DFT results

crystal  symmetry  system  method  remark  ΔE$_{sub}$ [eV]
SnAg<sub>2</sub>BeSe<sub>4</sub>  I-42m, tetragonal  Cu-for-Be substitution (CuBe), substitution level 1/4  r²SCAN  -  1.26
Ta2NbV2N5  P3m1  Ti substituting for V (site 1 of 2), 1 in 8  HSE06  doubtful: it includes the strain energy of another functional's geometry  -0.68
α-NbPd$_3$  -  $\mathrm{Zn_{Nb}}$, 1 in 9  r²SCAN  -  0.32
La$_2$IrRhP$_2$O$_2$  P-4m2  $\mathrm{In_{Rh}}$, 1 in 4  HSE06  -  3.62
LiBa2ReN4  P21/m  Tc substituting for Re, 1 in 4  HSE06  doubtful: two programs disagree under PBEsol  0.86
MgLaCuZn  F-43m  $\mathrm{Ag_{Mg}}$, 1 in 8  N12  doubtful: it includes the strain energy of another functional's geometry  0.31
RuNi$_3$Si$_8$  Fmmm  $\mathrm{Ga_{Si}}$, 1 in 16  HSE06  doubtful: it includes the strain energy of another functional's geometry  0.19
Ni$_4$Al  C2/m  $\mathrm{Si_{Al}}$, 1 in 6  r²SCAN  -  -0.06
Ge3Si  R3m  In substituting for Ge (site 1 of 6), 1 in 24  PBEsol  -  0.83
Ga$_4$Al$_2$N$_3$P$_3$  P2  $\mathrm{Zn_{Al}}$ (site 1 of 2), 1 in 8  optB86b-vdW  doubtful: it includes the strain energy of another functional's geometry  1.71
Na$_5$InS$_4$  P2$_1$/m  $\mathrm{Sn_{In}}$, 1 in 4  HSE06  doubtful: it includes the strain energy of another functional's geometry  1.58
Sn$_3$Ge$_5$Si$_4$  Cm  $\mathrm{In_{Sn}}$ (next to 3 Ge and 1 Sn), 1 in 9  r²SCAN  doubtful  0.23
Au$_7$Al$_5$  C2/m  $\mathrm{Tl_{Al}}$ (12-fold site), 1 in 15  PET-OMat-S (machine-learned potential)  -  1.43
Pd$_2$In$_3$  P-3m1  $\mathrm{Cd_{In}}$ (6-fold site), 1 in 18  vdW-DF-cx  doubtful: it includes the strain energy of another functional's geometry  -0.02
HfS$_2$Se$_2$Ta  No. 8  point defect Bi$_\text{Se}$ (next to 3 Ta), site fraction 1/12  PET-OMAD-S (machine-learned potential)  doubtful: it includes the strain energy of another functional's geometry  2.04
stannite Cu2CdSnSe4  I-42m  Ni substituting for Sn, 1 in 4  PBEsol  doubtful  1.19
SnPtS$_3$Se  Cm  $\mathrm{As_{Se}}$ (next to 3 Sn), 1 in 6  vdW-DF-cx  doubtful: it includes the strain energy of another functional's geometry  1.54
WRuCu2Al6  C2  Fe substituting for Cu (14-fold site), 1 in 6  HSE06  -  0.76
Mg$_2$IrZn$_2$  C2/c  $\mathrm{In_{Zn}}$, 1 in 12  r²SCAN  -  0.28
In4Al3P3As4  Cm  Ge substituting for Al (site 2 of 3), 1 in 9  GAM  doubtful: it includes the strain energy of another functional's geometry  0.43
AgCdInSe$_3$  Cm  $\mathrm{Na_{Cd}}$, 1 in 6  HSE06  -  0.44
WMo3Se4Te4  Pmm2  Ta substituting for Mo (site 3 of 3), 1 in 6  r²SCAN  doubtful: it includes the strain energy of another functional's geometry  -0.20
SrRh$_2$As$_2$  I4/mmm  $\mathrm{Sb_{As}}$, 1 in 10  HSE06  -  0.48
Sr$_2$NiPoO$_6$  C2/m  $\mathrm{Se_{O}}$ (5-fold site), 1 in 18  HSE06  -  3.03
BaLa$_2$Se$_3$  P-3m1  $\mathrm{S_{Se}}$ (next to 3 Ba and 3 La), 1 in 12  HSE06  -  -0.11
Sc$_5$Ga$_2$Te  Fmmm  $\mathrm{Al_{Ga}}$, 1 in 8  SevenNet-0 (machine-learned potential)  -  0.51
In$_2$SnTe  I-42d  $\mathrm{Zn_{In}}$, 1 in 16  mBEEF  doubtful: it includes the strain energy of another functional's geometry  0.63
wurtz-stannite Cu$_2$CdSiS$_4$  -  $\mathrm{Au_{Si}}$, 1 in 4  HSE06  -  4.88
SnSi$_3$C$_2$Ge$_2$  Pm  $\mathrm{Nb_{Sn}}$ (site 1 of 2), 1 in 4  HSE06  doubtful: it includes the strain energy of another functional's geometry  0.68
Ga2Se2Te  I41md  As substituting for Se, 1 in 12  BEEF-vdW  doubtful: it includes the strain energy of another functional's geometry  1.50
ReVW<sub>2</sub>S<sub>8</sub>  Pmm2, orthorhombic  P-for-S substitution (P<sub>S</sub>) (site 4 of 4), substitution level 1/16  HSE06+D3(BJ)  doubtful: it includes the strain energy of another functional's geometry  1.94
mitrofanovite Pt$_3$Te$_4$  R-3m  $\mathrm{Lu_{Pt}}$ (next to 6 Te), 1 in 21  HSE06  doubtful  -0.70